Computed values

With r²SCAN, we obtain for Ba on Hf's site next to N on O's site in monoclinic HfO2 (P21/c) (in its lowest form at each charge) (remark: not checked against measurements) a relaxation volume (charge -1, Fermi level at the valence band top) of 19.8 Å³, a relaxation volume (charge -1, Fermi level at the conduction band bottom) of 18.9 Å³, a slope of the formation energy with tensile biaxial strain in the (001) plane (charge -1, Fermi level at the valence band top) of -333 meV/% and a slope of the formation energy with tensile strain under uniaxial stress along [100] (charge -1, Fermi level at the valence band top) of -97 meV/%. With r2SCAN+rVV10, we obtain for the reaction AsH3(g) → AsH2* + H* (dissociative adsorption; AsH2 goes to the Ge atom and H to the P atom) at the two atoms of one dimer (bare Ge and bare P) on clean Ge(001)-2x1 (2.56 nm² slab cell) (remark: not checked against measurements) a reaction energy (from the separated reactants to the product) of -1.49 eV.